When orthorhombic scandium rhodium nickel silicide (Sc$_{3}$RhNi$_{2}$Si$_{3}$) (Amm2, #38) is calculated with LDA, the D(E) averaged from about 0.4 eV below to about 0.4 eV above E$_{F}$ is 0.530 states/eV per atom.
We ran PBEsol on orthorhombic lanthanum yttrium bismuth antimonide (La$_{2}$Y$_{3}$Bi$_{4}$Sb) (Imm2, #44) and found that its D(E) averaged from about 0.4 eV below to about 0.4 eV above E$_{F}$ is 0.198 states/eV per atom and its alloy formation enthalpy from the Immm parent compounds La$_{5}$Bi$_{4}$Sb and Y$_{5}$Bi$_{4}$Sb is 16.64 meV/atom.
When a neutral vacant Ge site (Va$_\text{Ge}$) (next to 2 Ge, 2 Pd and 4 Pt) in monoclinic Pt$_{7}$PdGe$_{3}$Si$_{5}$ (Pm, #6) (32 atoms/cell) is calculated with HSE06, the D(E) averaged from about 0.4 eV below to about 0.4 eV above E$_{F}$ is 0.188 states/eV per atom.
We ran HISS on Ti2Ni2GeSi (Pmc21) and found that its D(E) averaged from about 0.4 eV below to about 0.4 eV above E$_{F}$ is 0.198 states/eV per atom.
We ran optB86b-vdW on substitutional Fe on the Si site (Fe$_\text{Si}$) in CaF2-type cobalt disilicide (substitution level 1/32) and found that its D(E) averaged from about 0.4 eV below to about 0.4 eV above E$_{F}$ is 0.393 states/eV per atom, its spin polarization near E$_{F}$ is 2.56 %, its net magnetic moment of the simulation cell (spin only) is 2.202 Bohr magnetons and its largest local spin magnetic moment μ$_{spin}$ is 1.954 Bohr magnetons.
We ran BEEF-vdW on tetragonal Sc-Ta-Rh compound Sc$_{2}$TaRh$_{9}$ (P4/mmm, #123) and found that its D(E) averaged from about 0.4 eV below to about 0.4 eV above E$_{F}$ is 0.905 states/eV per atom.
When YMn2Al2C (P4/mmm) is calculated with HSE06 (remark: doubtful: the cell isn't fully relaxed), the D(E) averaged from about 0.4 eV below to about 0.4 eV above E$_{F}$ is 0.272 states/eV per atom, the spin polarization near E$_{F}$ is 11.45 % and the largest local spin magnetic moment μ$_{spin}$ is 2.931 Bohr magnetons.
We ran optB88-vdW on neutral antisite Hf on the Ti sublattice (Hf$_\text{Ti}$) (next to 4 C and 2 N) in orthorhombic TiHfCN (Pmm2, #25) (32 atoms/cell) and found that its D(E) averaged from about 0.4 eV below to about 0.4 eV above E$_{F}$ is 0.281 states/eV per atom.